Calculated properties

formula & symmetry & system & theory & remark & result \\
\hline
orthorhombic Ga2GeO5 & Pnnm & boron atom occupying a gallium lattice site (5-fold site), substitution level 1/8 & r2SCAN & - & substitution energy E_sub 0.72 eV \\
rhombohedral Al2C5Si2Zr2 & R-3m & neutral silicon-on-zirconium antisite defect, 33-site supercell & PBEsol & - & density of states within about 0.4 eV of the Fermi energy 0.152 states/eV per atom \\
orthorhombic SnV5 & Cmmm & (1 0 0) surface, 4.3 Å slab & r2SCAN & - & average nearest-neighbor distance 2.482 Å; geometric slab thickness excluding atomic radii 2.956 Å; minimum interatomic distance 2.399 Å \\
CoGePt & - & (010)-oriented slab, approximately 9 Å thick, indexed in the ordered unit cell, with Ru on the outermost Co sites & HISS & - & density of states within about 0.2 eV of the Fermi energy 0.274 states/eV per atom; spin polarisation of the electronic states near the Fermi level 16.24 %; largest local spin magnetic moment μ_spin 1.876 μ_B \\
monoclinic Mo8Ti & C2/m & (1 0 0) surface, 12.0 Å slab & PBEsol & - & work function Φ 4.07 eV \\
cubic Sc2O3 & Ia-3 & H substituting for O, 1 in 24 & PBEsol & - & net magnetic moment of the simulation cell (spin only) 0.962 μ_B; largest local spin magnetic moment μ_spin 0.121 μ_B \\
tetragonal platinum monosulfide (PtS) & P42/m & cobalt atom occupying a platinum lattice site (site 3 of 3), 6.25% Co doping & PBEsol+DMFT & - & largest persistent d-electron local moment in the paramagnet 1.202 μ_B; max. instantaneous d moment 1.541 μ_B \\
zincblende zinc telluride & - & scandium atom occupying a zinc lattice site, substitution level 1/16 & r2SCAN & - & net magnetic moment of the simulation cell (spin only) 0.925 μ_B; largest local spin magnetic moment μ_spin 0.567 μ_B \\
tetragonal LaPd2Sc & P4/mmm & (1 1 0) surface, 11.9 Å slab & r²SCAN+SOC & - & density of states within about 0.2 eV of the Fermi energy 0.816 states/eV per atom \\
tetragonal AsCl5Fr2 & I4mm & neutral francium vacancy, 32-atom supercell, referenced to the pure elements & PBEsol & - & E_f 4.59 eV \\
TaMoS3Te & Pm & As substituting for S (site 1 of 6), 1 in 12 & rVV10 & - & density of states within about 0.4 eV of the Fermi energy 0.538 states/eV per atom \\
cubic In2Rh & Fm-3m & - & PBEsol & - & V/N 20.7 A^3/atom \\
tetragonal Cl5Cs2FTc & I4mm & - & PET-MAD-S 1.6 (machine-learned potential) & - & V/N 29.1 A^3/atom \\
monoclinic Cu2In5Sr & C2/m & - & r2SCAN & - & density of states within about 0.2 eV of the Fermi energy 0.293 states/eV per atom \\
1T-titanium(IV) sulfide & - & ultrathin sheet, N = 3 layers & r²SCAN+D3(BJ) & - & IP 6.05 eV \\
hexagonal ordered Hf0.5Zr0.5As0.5P0.5 & P-6m2 & selenium atom occupying a phosphorus lattice site, substitution level 1/8 & PBEsol & - & density of states within about 0.4 eV of the Fermi energy 0.277 states/eV per atom \\
rhombohedral ordered CdSe0.75Te0.25 & R3m & (11-20) surface, 8.7 Å slab & PBEsol & - & theoretical lowest direct bandgap 1.322 eV \\
monoclinic ordered HfSn0.5Ge0.5O4 & P2/m & neutral hydrogen interstitial, 24-site supercell & HSE06 & - & theoretical largest spacing between adjacent energy levels near the Fermi level 3.669 eV; theoretical gap between the highest occupied and lowest unoccupied levels 0.000 eV \\
UNi2P2 & I4/mmm & neutral P-on-Ni antisite, 25-atom cell & HISS & - & density of states within about 0.4 eV of the Fermi energy 0.357 states/eV per atom; spin polarisation of the electronic states near the Fermi level -5.50 %; net magnetic moment of the simulation cell (spin only) 12.11 μ_B; largest local spin magnetic moment μ_spin 1.967 μ_B \\
rhombohedral C5Nb2Ti3 & R-3m & neutral carbon vacancy (site 1 of 3), 40-atom supercell, referenced to the pure elements & r2SCAN & - & E_f 0.97 eV \\
monoclinic AlInN3Sc & P2/m & silicon atom occupying an aluminum lattice site, substitution level 1/4 & r²SCAN+rVV10+SOC & doubtful: it includes the strain energy of another functional's geometry & substitution energy E_sub 2.31 eV \\
Sc3IrRhCu & C2/m & - & LDA & doubtful: it includes the strain energy of another functional's geometry & ΔH_mix relative to Sc3Ir2Cu (Cmmm) and Sc3Rh2Cu (Cmmm) -3.959 meV atom⁻¹ \\
Nb5CrMn4 & P4/mmm & (110) surface, 6.4 Å film & HSE06 & doubtful: it includes the strain energy of another functional's geometry & surface energy γ 1.26 J m⁻² \\
Ti2Ga3 & P4/m & (110) surface, 8.8 Å film & r²SCAN+SOC & - & work function Φ 3.73 eV \\